Calculations on a C atom (bonded to H, 2 C and Zr; one of 5 alike) of intact adsorbed ZrCp(NMe2)3 on Ru(0001), with a quarter layer of O in hcp hollows (2×2) (coverage 0.99 per nm²) with PBEsol ΔSCF on r2SCAN+rVV10 geometries (remark: not checked against measurements) yield a core-level C 1s binding-energy shift (relative to C bonded to H, 2 C and Zr in gaseous ZrCp(NMe2)3, after adding the adsorbate-free surface's work function) of 0.06 eV.

Calculations on a C atom (in C4H11NSi; bonded to 3 H and N; one of 2 alike) of the adsorbed product of the step O-SiMe2(NMe2)* + H → O-SiMe(NMe2)(CH2)* + H2 (earlier: SiMe2(NMe2)2 binds at O-H and loses NMe2 as HNMe2) on α-cristobalite SiO2(101) with 4.9 single silanols per nm² (coverage 0.61 per nm²) with r2SCAN ΔSCF on r2SCAN+rVV10 geometries (remark: not checked against measurements; the product may have lower forms) yield a core-level C 1s binding-energy shift (relative to C bonded to 3 H and N in gaseous SiMe2(NMe2)2) of 0.20 eV, an initial-state part of the C 1s shift (relative to C bonded to 3 H and N in gaseous SiMe2(NMe2)2) of 0.83 eV and a final-state (screening) part of the C 1s shift (relative to C bonded to 3 H and N in gaseous SiMe2(NMe2)2) of -0.63 eV.

With HSE06 ΔSCF on r2SCAN geometries, we obtain for C on O's site in α-Al2O3 (space group R-3c) (charge +2, atom: C with 2 O at 1.54 to 1.60 Å and 3 Al at 2.02 to 2.14 Å, part of the defect) (remark: such values missed their lab check) a core-level C 1s binding-energy shift (relative to C on Al's site at charge +1) of -5.28 eV.

With RPBE ΔSCF on r2SCAN+rVV10 geometries, we obtain for a C atom (bonded to O and 2 C, and to Mo of the surface) of intact adsorbed acetone on bare (110)-oriented molybdenum surface (coverage 0.89 per nm²) (remark: not checked against measurements) a core-level C 1s binding-energy shift (relative to C bonded to O and 2 C in gaseous acetone, after adding the adsorbate-free surface's work function) of -3.93 eV.